First-principles data

cubic Al₃GaN₄ [P4̄3m, no. 215] by SevenNet-l3i5+D3(BJ) (machine-learned potential) → highest zone-centre vibration of the computed cell 731.0 cm⁻¹, energy of mixing from GaN and AlN in the F-43m structure -1.623 meV/atom
delta-WN, (112̄0)-oriented surface, film thickness 5.7 Å by DFT (PBE) → work function 4.47 eV [lab value: WN (phase not stated): work function = 5 eV]
NiAgCu2 [I-4m2], (100) surface, 7.4 Å film by MACE-MPA-0 (machine-learned potential) → surface energy 1.24 J/m2
cubic Li₄Zn₄AsP₃ [P4̄3m, no. 215] by r2SCAN meta-GGA (remark: doubtful: it includes the strain energy of another functional's geometry) → formation energy -0.64 eV/atom
In3AlN4 [R3m], neutral In vacancy (site 1 of 3), 32-atom cell, from the pure elements by DFT (PBE) (remark: doubtful) → formation energy 5.99 eV
B2 RuAl [Pm3̄m, no. 221], gold-for-ruthenium substitution, sublattice concentration 1/16 by DFT (PBE) (remark: doubtful) → density of states within about 0.4 eV of the Fermi level 0.661 states/eV per atom
monoclinic Zr₂TiPdSi₄ [Pm, no. 6] by DFT (PBEsol) → formation energy -0.75 eV/atom
InGaSb2 [P3m1], (11-20) surface, 9.1 Å film by PBE+D3 → electron affinity 3.81 eV